Pb2(CO3)Br2 in P4/mbm by r2SCAN meta-GGA → heat capacity per unit mass at constant volume and 298 K 0.247 J/g·K
ScPSe2S2 in P-1 by r2SCAN+rVV10 → heat capacity per unit mass at constant volume and 298 K 0.442 J/g·K
RhAs2 in P21/c by r2SCAN meta-GGA → heat capacity per unit mass at constant volume and 298 K 0.272 J/g·K
RhPS in P213 by r2SCAN meta-GGA → heat capacity per unit mass at constant volume and 298 K 0.373 J/g·K
Na2CeS3 in C2/m by r2SCAN meta-GGA → heat capacity per unit mass at constant volume and 298 K 0.498 J/g·K
NaHF2 in R-3m by r2SCAN meta-GGA → heat capacity per unit mass at constant volume and 298 K 1.09 J/g·K
cotunnite-type MnF2 by r2SCAN+U → heat capacity per unit mass at constant volume and 298 K 0.706 J/g·K
Gd2Zr2O7 in C2/m by r2SCAN meta-GGA → heat capacity per unit mass at constant volume and 298 K 0.358 J/g·K
B2SeS2 in I41md by r2SCAN meta-GGA → heat capacity per unit mass at constant volume and 298 K 0.542 J/g·K
Ca3SbP in Pmmn by r2SCAN+rVV10 → heat capacity per unit mass at constant volume and 298 K 0.431 J/g·K
MgZr4O9 in C2/m by r2SCAN meta-GGA → heat capacity per unit mass at constant volume and 298 K 0.489 J/g·K
BaAg2SiSeS3 in Cm by r2SCAN meta-GGA → heat capacity per unit mass at constant volume and 298 K 0.328 J/g·K
Ca4Sn3GeN8 in R-3m by r2SCAN meta-GGA → heat capacity per unit mass at constant volume and 298 K 0.451 J/g·K
hexagonal elpasolite Cs2NaAlF6 by r2SCAN meta-GGA → heat capacity per unit mass at constant volume and 298 K 0.499 J/g·K
Y2(SO4)3 in R-3c by r2SCAN meta-GGA → heat capacity per unit mass at constant volume and 298 K 0.589 J/g·K
SrLaCrO4 in I4mm by r2SCAN+U → heat capacity per unit mass at constant volume and 298 K 0.415 J/g·K
delafossite CuCoO2 in R-3m by r2SCAN+U → heat capacity per unit mass at constant volume and 298 K 0.455 J/g·K
C4H10N2O10Zn in C2/c by r2SCAN+rVV10 → heat capacity per unit mass at constant volume and 298 K 0.922 J/g·K
CsMnF4 in P4/n by r2SCAN+U → heat capacity per unit mass at constant volume and 298 K 0.491 J/g·K
hexagonal perovskite Ba5Ta4O15 by r2SCAN meta-GGA → heat capacity per unit mass at constant volume and 298 K 0.292 J/g·K
Y6PdBr10 in P-1 by r2SCAN+rVV10 → heat capacity per unit mass at constant volume and 298 K 0.285 J/g·K
RhSbSe in P213 by r2SCAN meta-GGA → heat capacity per unit mass at constant volume and 298 K 0.231 J/g·K
GeSiO4 in I-4 by r2SCAN meta-GGA → heat capacity per unit mass at constant volume and 298 K 0.581 J/g·K
Lu(SeO3)Cl in Pnma by r2SCAN meta-GGA → heat capacity per unit mass at constant volume and 298 K 0.356 J/g·K
Li2Si3O7 in Pbcm by r2SCAN meta-GGA → heat capacity per unit mass at constant volume and 298 K 0.877 J/g·K
Ni3Mo2O8(TeO3) in C2/m by r2SCAN+U → heat capacity per unit mass at constant volume and 298 K 0.473 J/g·K
C10H12O14Y2 in P-1 by r2SCAN+rVV10 → heat capacity per unit mass at constant volume and 298 K 0.833 J/g·K
LiHoW2O8 in P2/c by r2SCAN meta-GGA → heat capacity per unit mass at constant volume and 298 K 0.332 J/g·K
Li2SiO3 in Cmc21 by r2SCAN meta-GGA → heat capacity per unit mass at constant volume and 298 K 1.08 J/g·K
3R β-CuSCN by r2SCAN meta-GGA → heat capacity per unit mass at constant volume and 298 K 0.636 J/g·K
Y2MnS4 in Fd-3m by r2SCAN meta-GGA → heat capacity per unit mass at constant volume and 298 K 0.445 J/g·K
Cs2SnS3 in C2/m by r2SCAN+rVV10 → heat capacity per unit mass at constant volume and 298 K 0.293 J/g·K